According to DFT-r2SCAN, an O atom (bonded to 2 In and 1 Ga; 2.42 Å from the defect) at interstitial H (charge -1; as H on metal; nearest metals Zn at 1.6 Å, In at 2.0 Å, In at 2.7 Å, Ga at 3.1 Å and In at 3.4 Å) in amorphous oxide with a metal composition of In:Ga:Zn = 3:1:1 (remark: such values missed their lab check; a learned potential made the glass; usually not the lowest form at this charge) has a C_Q (e²qQ/h) of ¹⁷O of 5.57 MHz and a ηQ of 0.39.